DFT results

Q: What does harmonic transition-state theory on rev-vdW-DF2 give for the elementary step SiFI3* → SiI3* + F* on the Si-terminated (011) surface of IrSi (axes b < a < c) (remark: this method missed its lab check on barriers; the path may rise further; only an estimate, as no saddle converged)?
A: The log10 of the forward rate coefficient in s⁻¹ at 200 °C is 11.7, the log10 of the forward rate coefficient in s⁻¹ at 300 °C is 11.9, the log10 of the forward rate coefficient in s⁻¹ at 400 °C is 12.1, the log10 of the reverse rate constant in s⁻¹ at 300 °C, per site at unit coverages is -3.6 and the reactive sticking coefficient at 300 °C (log10) is 0.0.

Task: estimate the harmonic transition-state theory on r2SCAN+rVV10//rev-vdW-DF2 result for the surface reaction SiF_ads + H_ads → HF_ads + Si_ads on Rh(211) (remark: the same calculation in rev-vdW-DF2 missed its lab check on barriers; the slab's lower magnetic state isn't used).
Answer: log10 of the forward rate constant in site⁻¹ s⁻¹ at 200 °C and unit coverages -9.6, log10 of the forward rate constant in site⁻¹ s⁻¹ at 300 °C and unit coverages -5.6, log10 of the forward rate constant in site⁻¹ s⁻¹ at 400 °C and unit coverages -2.8 and log10 of the reverse rate constant in s⁻¹ at 300 °C, per site at unit coverages 9.8

Task: estimate the harmonic transition-state theory on RPBE//rev-vdW-DF2 result for the reaction CH3C* → CH3* + C* on Ni/Si-terminated NiSi(111).
Answer: log10 of the forward rate coefficient in s⁻¹ at 200 °C -9.8, log10 of the forward rate coefficient in s⁻¹ at 300 °C -5.8 and log10 of the forward rate coefficient in s⁻¹ at 400 °C -3.0

Q: What does harmonic transition-state theory on r2SCAN+rVV10//rev-vdW-DF2 give for the reaction Ti(HN(CH3)2)(N(CH3)2)2Cp(NH)* → Ti(N(CH3)2)2Cp(NH)* + HN(CH3)2* on N/Ti-terminated TiN(100) (remark: the same calculation in rev-vdW-DF2 missed its lab check on barriers; the barrier may be far too high, as the path may not begin at the reactant's lowest pose)?
A: The log10 of the forward rate coefficient in s⁻¹ at 200 °C is -1.7, the log10 of the forward rate coefficient in s⁻¹ at 300 °C is 1.2, the log10 of the forward rate coefficient in s⁻¹ at 400 °C is 3.1 and the log10 of the reverse rate constant in s⁻¹ at 300 °C, per site at unit coverages is -4.6.

Task: estimate the harmonic transition-state theory on r2SCAN+rVV10//rev-vdW-DF2 result for H2* → 2 H* on C2H5-precovered Ru(0001) (3.9 C2H5/nm²) (A = 1.02 nm²) (remark: the same calculation in rev-vdW-DF2 missed its lab check on clean surfaces' barriers; an adsorbed state may be short-lived).
Answer: log10 of the forward rate coefficient in s⁻¹ at 200 °C 11.4, log10 of the forward rate coefficient in s⁻¹ at 300 °C 11.8 and log10 of the forward rate coefficient in s⁻¹ at 400 °C 12.0

Q: What does harmonic transition-state theory on rev-vdW-DF2 give for N(CH3)2* + NH3* → HN(CH3)2* + NH2* on Mo(111) (remark: this method missed its lab check on barriers)?
A: The log10 of the forward rate constant in site⁻¹ s⁻¹ at 200 °C and unit coverages is 5.9, the log10 of the forward rate constant in site⁻¹ s⁻¹ at 300 °C and unit coverages is 7.0, the log10 of the forward rate constant in site⁻¹ s⁻¹ at 400 °C and unit coverages is 7.8 and the log10 of the reverse rate constant in s⁻¹ at 300 °C, per site at unit coverages is 7.1.

Task: estimate the harmonic transition-state theory on RPBE//rev-vdW-DF2 result for the reaction ScCp2Cl* → ScCpCl* + (Cp)* on Al/Sc-terminated Al3Sc(111) (remark: DFT didn't follow the whole path).
Answer: log10 of the forward rate coefficient in s⁻¹ at 200 °C 5.8, log10 of the forward rate coefficient in s⁻¹ at 300 °C 7.0, log10 of the forward rate coefficient in s⁻¹ at 400 °C 7.8, log10 of the reverse rate constant in s⁻¹ at 300 °C, per site at unit coverages 1.5 and reactive sticking coefficient at 300 °C (log10) -9.7

Q: What does harmonic transition-state theory on rev-vdW-DF2 give for the reaction NiCp(NO)* → Ni(cyclo[CCHCHCHCH])(NO)* + H* on Al/Ni-terminated NiAl(110) (remark: this method missed its lab check on barriers)?
A: The log10 of the forward rate coefficient in s⁻¹ at 200 °C is -2.0, the log10 of the forward rate coefficient in s⁻¹ at 300 °C is 0.6, the log10 of the forward rate coefficient in s⁻¹ at 400 °C is 2.4, the log10 of the reverse rate constant in s⁻¹ at 300 °C, per site at unit coverages is 5.8 and the reactive sticking coefficient at 300 °C (log10) is 0.0.

Task: estimate the harmonic transition-state theory on r2SCAN+rVV10//rev-vdW-DF2 result for dissociation of adsorbed CH into C and H adatoms on the Si-terminated CoSi2(111) surface (remark: the same calculation in rev-vdW-DF2 missed its lab check on barriers; the surface itself rearranges).
Answer: log10 of the forward rate coefficient in s⁻¹ at 200 °C 0.0, log10 of the forward rate coefficient in s⁻¹ at 300 °C 2.4, log10 of the forward rate coefficient in s⁻¹ at 400 °C 4.0 and log10 of the reverse rate constant in s⁻¹ at 300 °C, per site at unit coverages 6.7

Task: estimate the harmonic transition-state theory on RPBE//rev-vdW-DF2 result for CoH* + H* → Co* + H2* over the Al/Co-terminated CoAl (110) surface (remark: may include the slab's own magnetism; the program warned about an electronic state; probably too high; only an estimate, as no saddle converged).
Answer: log10 of the forward rate constant in site⁻¹ s⁻¹ at 200 °C and unit coverages 7.8, log10 of the forward rate constant in site⁻¹ s⁻¹ at 300 °C and unit coverages 9.4, log10 of the forward rate constant in site⁻¹ s⁻¹ at 400 °C and unit coverages 10.5 and log10 of the reverse rate constant in s⁻¹ at 300 °C, per site at unit coverages 13.1

Q: What does harmonic transition-state theory on r2SCAN+rVV10//rev-vdW-DF2 give for C2H4(ads) → CH2CH(ads) + H(ads) on Si-terminated TaSi2(10-12) (remark: the same calculation in rev-vdW-DF2 missed its lab check on barriers)?
A: The log10 of the forward rate coefficient in s⁻¹ at 200 °C is 5.6, the log10 of the forward rate coefficient in s⁻¹ at 300 °C is 7.0, the log10 of the forward rate coefficient in s⁻¹ at 400 °C is 7.9, the log10 of the reverse rate constant in s⁻¹ at 300 °C, per site at unit coverages is 4.3 and the reactive sticking coefficient at 300 °C (log10) is -0.1.

Q: What does harmonic transition-state theory on optB88-vdW//rev-vdW-DF2 give for the Al(CH3)3F* + RhF5* → Al(CH3)2F* + Rh(CH3)F5* step on the (110) surface of RhAl with mixed Al/Rh termination (remark: the same calculation in rev-vdW-DF2 missed its lab check on barriers; only an estimate, as no saddle converged; further bonds break past the saddle)?
A: The log10 of the forward rate constant in site⁻¹ s⁻¹ at 200 °C and unit coverages is -3.4, the log10 of the forward rate constant in site⁻¹ s⁻¹ at 300 °C and unit coverages is -0.6, the log10 of the forward rate constant in site⁻¹ s⁻¹ at 400 °C and unit coverages is 1.4 and the log10 of the reverse rate constant in s⁻¹ at 300 °C, per site at unit coverages is 7.0.

Task: estimate the harmonic transition-state theory on optB88-vdW//rev-vdW-DF2 result for the reaction RuH(PF3)3* → RuH(PF3)2* + PF3* on Ru/Si-terminated CsCl-type RuSi(110) (remark: the same calculation in rev-vdW-DF2 missed its lab check on barriers).
Answer: log10 of the forward rate coefficient in s⁻¹ at 200 °C 3.7, log10 of the forward rate coefficient in s⁻¹ at 300 °C 5.3, log10 of the forward rate coefficient in s⁻¹ at 400 °C 6.3 and log10 of the reverse rate constant in s⁻¹ at 300 °C, per site at unit coverages 4.5

Q: What does harmonic transition-state theory on r2SCAN+rVV10//rev-vdW-DF2 give for the reaction ZrI4* + SiCl3* → ZrI3* + SiCl3I* on Si-terminated ZrSi2(021) (axes c < a < b) (remark: the same calculation in rev-vdW-DF2 missed its lab check on barriers; close to its periodic image, so may depend on the cell's size)?
A: The log10 of the forward rate constant in site⁻¹ s⁻¹ at 200 °C and unit coverages is 1.6, the log10 of the forward rate constant in site⁻¹ s⁻¹ at 300 °C and unit coverages is 3.7 and the log10 of the forward rate constant in site⁻¹ s⁻¹ at 400 °C and unit coverages is 5.2.

Task: estimate the harmonic transition-state theory on optB88-vdW//rev-vdW-DF2 result for the reaction SiI* → I* + Si* on Si-terminated C49-TiSi2(021) (axes a < c < b) (remark: the same calculation in rev-vdW-DF2 missed its lab check on barriers; the barrier may be too low, as DFT didn't follow the whole path).
Answer: log10 of the forward rate coefficient in s⁻¹ at 200 °C 7.8, log10 of the forward rate coefficient in s⁻¹ at 300 °C 8.6, log10 of the forward rate coefficient in s⁻¹ at 400 °C 9.2 and log10 of the reverse rate constant in s⁻¹ at 300 °C, per site at unit coverages 5.5

Q: What does harmonic transition-state theory on r2SCAN+rVV10//rev-vdW-DF2 give for the reaction TiCpCl* → TiCl* + (Cp)* on Al-terminated Al3Ti(110) (remark: the same calculation in rev-vdW-DF2 missed its lab check on barriers; only an estimate, as no saddle converged)?
A: The log10 of the forward rate coefficient in s⁻¹ at 200 °C is -3.0, the log10 of the forward rate coefficient in s⁻¹ at 300 °C is -0.2, the log10 of the forward rate coefficient in s⁻¹ at 400 °C is 1.8 and the log10 of the reverse rate constant in s⁻¹ at 300 °C, per site at unit coverages is 8.3.

Q: What does harmonic transition-state theory on optB88-vdW//rev-vdW-DF2 give for (CH3)3CNH2(ads) → (CH3)3CNH(ads) + H(ads) on ε-TaN(10-11) (N termination) (remark: the same calculation in rev-vdW-DF2 missed its lab check on barriers)?
A: The log10 of the forward rate coefficient in s⁻¹ at 200 °C is 5.7, the log10 of the forward rate coefficient in s⁻¹ at 300 °C is 7.0, the log10 of the forward rate coefficient in s⁻¹ at 400 °C is 7.9, the log10 of the reverse rate constant in s⁻¹ at 300 °C, per site at unit coverages is -3.6 and the reactive sticking coefficient at 300 °C (log10) is 0.0.

Q: What does harmonic transition-state theory on optB88-vdW//rev-vdW-DF2 give for splitting of chemisorbed CHC into adsorbed C2 and a hydrogen adatom on Si-terminated MoSi2(112) with the tetragonal structure (remark: the same calculation in rev-vdW-DF2 missed its lab check on barriers)?
A: The log10 of the forward rate coefficient in s⁻¹ at 200 °C is -6.7, the log10 of the forward rate coefficient in s⁻¹ at 300 °C is -3.2, the log10 of the forward rate coefficient in s⁻¹ at 400 °C is -0.7 and the log10 of the reverse rate constant in s⁻¹ at 300 °C, per site at unit coverages is 4.4.

Q: What does harmonic transition-state theory on r2SCAN+rVV10//rev-vdW-DF2 give for SiH(CH3)2* → Si(CH3)2* + H* on Ir(111) (remark: the same calculation in rev-vdW-DF2 missed its lab check on barriers; no saddle was found on the path)?
A: The log10 of the forward rate coefficient in s⁻¹ at 200 °C is 13.0, the log10 of the forward rate coefficient in s⁻¹ at 300 °C is 13.1, the log10 of the forward rate coefficient in s⁻¹ at 400 °C is 13.1 and the log10 of the reverse rate constant in s⁻¹ at 300 °C, per site at unit coverages is 1.7.

Q: What does harmonic transition-state theory on r2SCAN+rVV10//rev-vdW-DF2 give for the reaction TiCpCl3* → Ti(cyclo[CCHCHCHCH])Cl3* + H* on Al-terminated γ-TiAl(110) (remark: the same calculation in rev-vdW-DF2 missed its lab check on barriers; the energy of spin polarization is rev-vdW-DF2's; the slab's lower magnetic state isn't used)?
A: The log10 of the forward rate coefficient in s⁻¹ at 200 °C is 3.2, the log10 of the forward rate coefficient in s⁻¹ at 300 °C is 4.8, the log10 of the forward rate coefficient in s⁻¹ at 400 °C is 6.0, the log10 of the reverse rate constant in s⁻¹ at 300 °C, per site at unit coverages is -3.1 and the reactive sticking coefficient at 300 °C (log10) is -4.5.

Q: What does harmonic transition-state theory on r2SCAN+rVV10//rev-vdW-DF2 give for the elementary step CHCHCC* → CCHCC* + H* on the Si-terminated (011) surface of PtSi (axes b < a < c) (remark: the same calculation in rev-vdW-DF2 missed its lab check on barriers)?
A: The log10 of the forward rate coefficient in s⁻¹ at 200 °C is -5.8, the log10 of the forward rate coefficient in s⁻¹ at 300 °C is -2.6, the log10 of the forward rate coefficient in s⁻¹ at 400 °C is -0.3 and the log10 of the reverse rate constant in s⁻¹ at 300 °C, per site at unit coverages is 3.2.

Q: What does harmonic transition-state theory on r2SCAN+rVV10//rev-vdW-DF2 give for CHOH* → CH* + OH* on Ni-terminated δ-Ni2Si(100) (lattice parameters b < a < c) (remark: the same calculation in rev-vdW-DF2 missed its lab check on barriers)?
A: The log10 of the forward rate coefficient in s⁻¹ at 200 °C is 4.6, the log10 of the forward rate coefficient in s⁻¹ at 300 °C is 6.1, the log10 of the forward rate coefficient in s⁻¹ at 400 °C is 7.1 and the log10 of the reverse rate constant in s⁻¹ at 300 °C, per site at unit coverages is -2.0.

Q: What does harmonic transition-state theory on r2SCAN+rVV10//rev-vdW-DF2 give for Cu–P(CH3)3 bond cleavage in adsorbed Cu(P(CH3)3) on Cu(111), with both fragments staying adsorbed (remark: the same calculation in rev-vdW-DF2 missed its lab check on barriers)?
A: The log10 of the forward rate coefficient in s⁻¹ at 200 °C is 5.8, the log10 of the forward rate coefficient in s⁻¹ at 300 °C is 6.9, the log10 of the forward rate coefficient in s⁻¹ at 400 °C is 7.7 and the log10 of the reverse rate constant in s⁻¹ at 300 °C, per site at unit coverages is 8.4.

Q: What does harmonic transition-state theory on optB88-vdW//rev-vdW-DF2 give for SiH2CH2CHCH2* dissociation to SiHCH2CHCH2* + H* on the CoSi(100) surface exposing both Co and Si (remark: the same calculation in rev-vdW-DF2 missed its lab check on barriers)?
A: The log10 of the forward rate coefficient in s⁻¹ at 200 °C is 10.6, the log10 of the forward rate coefficient in s⁻¹ at 300 °C is 11.1 and the log10 of the forward rate coefficient in s⁻¹ at 400 °C is 11.5.

Task: estimate the harmonic transition-state theory on optB88-vdW//rev-vdW-DF2 result for the reaction RuO2* → RuO* + O* on Al-terminated RuAl(100) precovered with 20.5 O per nm² (A = 1.07 nm²) (remark: the same calculation in rev-vdW-DF2 missed its lab check on clean surfaces' barriers; the surface itself rearranges; the layer rearranges into a higher form than its reference, and a lower one may exist; an adsorbed state may be short-lived; the layer has a lower arrangement that the search missed; may include a further rebuilding of the surface; no saddle, and the path may rise further).
Answer: log10 of the forward rate coefficient in s⁻¹ at 200 °C -10.6, log10 of the forward rate coefficient in s⁻¹ at 300 °C -6.6, log10 of the forward rate coefficient in s⁻¹ at 400 °C -3.7 and log10 of the reverse rate constant in s⁻¹ at 300 °C, per site at unit coverages -42.8

Task: estimate the harmonic transition-state theory on rev-vdW-DF2 result for the reaction AlI2* → AlI* + I* on Al-terminated Al3Ta(110) (remark: this method missed its lab check on barriers).
Answer: log10 of the forward rate coefficient in s⁻¹ at 200 °C 8.8, log10 of the forward rate coefficient in s⁻¹ at 300 °C 9.4 and log10 of the forward rate coefficient in s⁻¹ at 400 °C 9.8

Q: What does harmonic transition-state theory on RPBE//rev-vdW-DF2 give for the elementary step CCCH2CHO* + * → CH2CHO* + C2* on W(110)?
A: The log10 of the forward rate coefficient in s⁻¹ at 200 °C is 7.3, the log10 of the forward rate coefficient in s⁻¹ at 300 °C is 8.3, the log10 of the forward rate coefficient in s⁻¹ at 400 °C is 9.0 and the log10 of the reverse rate constant in s⁻¹ at 300 °C, per site at unit coverages is 3.9.

Q: What does harmonic transition-state theory on RPBE//rev-vdW-DF2 give for the W(C6H6)_ads → W_ads + C6H6_ads step on Si-terminated WSi2(112) with the tetragonal structure (remark: only an estimate, as no saddle converged)?
A: The log10 of the forward rate coefficient in s⁻¹ at 200 °C is -5.4, the log10 of the forward rate coefficient in s⁻¹ at 300 °C is -2.2, the log10 of the forward rate coefficient in s⁻¹ at 400 °C is 0.1 and the log10 of the reverse rate constant in s⁻¹ at 300 °C, per site at unit coverages is 13.1.

Task: estimate the harmonic transition-state theory on rev-vdW-DF2 result for CH3CHC* → CH2CHC* + H* on Si-terminated TiSi(210) (b < c < a) (remark: this method missed its lab check on barriers).
Answer: log10 of the forward rate coefficient in s⁻¹ at 200 °C 8.4, log10 of the forward rate coefficient in s⁻¹ at 300 °C 9.1, log10 of the forward rate coefficient in s⁻¹ at 400 °C 9.5 and log10 of the reverse rate constant in s⁻¹ at 300 °C, per site at unit coverages 9.4